First-principles data

- low-density a-InGaZnO<sub>4</sub> (ρ = 4.75 g/cm³), In atom (neighbours O at 2.09, 2.18, 2.21, 2.29 and 2.29 Å; nearest metal Ga at 2.96 Å; 1.85 Å from the defect) at an O vacancy (charge +2; the missing O was bonded to 2 In and 1 Ga; nearest metals In at 1.9 Å, In at 2.5 Å, Ga at 2.7 Å, Ga at 3.4 Å and In at 3.8 Å): HSE06 on r2SCAN geometries (remark: such values missed their lab check, which had only other elements; a learned potential made the glass) C_Q (e²qQ/h) of ¹¹⁵In -267 MHz, asymmetry η<sub>Q</sub> of the quadrupole coupling tensor 0.37
- amorphous phase of In-Ga-Zn-O with 3:1:2 cation stoichiometry, In atom (bonded to 5 O; 2.83 Å from the defect) at interstitial H (charge -1; as H on metal; nearest metals Zn at 1.7 Å, In at 1.9 Å, In at 2.8 Å, Zn at 3.0 Å and Zn at 3.2 Å): LAK on r2SCAN geometries (remark: such values missed their lab check, which had only other elements; a learned potential made the glass; usually not the lowest form at this charge; includes a lasting rearrangement of the glass; the sign means little, as η is near 1) C_Q (e²qQ/h) of ¹¹⁵In 126 MHz
- amorphous InGaO_x (In/Ga = 1/1), In atom (bonded to 5 O; 2.69 Å from the defect) at interstitial H (charge -1; as a hydroxyl; nearest metals Ga at 2.4 Å, Ga at 2.5 Å, In at 2.7 Å, In at 2.7 Å and Ga at 2.7 Å): DFT (r2SCAN) (remark: such values missed their lab check, which had only other elements; a learned potential made the glass; metals trap two of the electrons, and in HSE06 such forms are almost never as stable as charge +1; includes a lasting rearrangement of the glass) C_Q (e²qQ/h) of ¹¹⁵In 247 MHz, asymmetry η<sub>Q</sub> of the quadrupole coupling tensor 0.40
- amorphous InZnO_x (In/Zn = 1/3), In atom (bonded to 5 O and 1 H; to 6 O without the defect; 1.96 Å from the defect) at an O vacancy holding two H (charge 0; as two H on metals; the missing O was bonded to 1 In and 3 Zn; nearest metals Zn at 2.1 Å, Zn at 2.1 Å, Zn at 2.3 Å, In at 2.3 Å and Zn at 3.2 Å): LAK on r2SCAN geometries (remark: such values missed their lab check, which had only other elements; a learned potential made the glass) C_Q (e²qQ/h) of ¹¹⁵In 135 MHz
- amorphous phase of In-Ga-Zn-O with 5:1:3 cation stoichiometry, In atom (bonded to 6 O; 2.97 Å from the defect) at an O vacancy holding one H (charge -1; as H on metal; the missing O was bonded to 2 In, 1 Ga and 1 Zn; nearest metals Ga at 2.0 Å, In at 2.2 Å, In at 2.2 Å, Zn at 2.3 Å and In at 3.4 Å): HSE06 on r2SCAN geometries (remark: such values missed their lab check, which had only other elements; a learned potential made the glass; it may ionize in a larger cell; metals trap two of the electrons, and in HSE06 such forms are almost never as stable as charge +1) C_Q (e²qQ/h) of ¹¹⁵In 135 MHz
- amorphous In-Ga-Zn oxide (In:Ga:Zn = 5:1:6), In atom (bonded to 4 O at 2.03 to 2.10 Å), defect-free, quenched sample 2: LAK on r2SCAN geometries (remark: such values missed their lab check, which had only other elements; a learned potential made the glass) C_Q (e²qQ/h) of ¹¹⁵In -173 MHz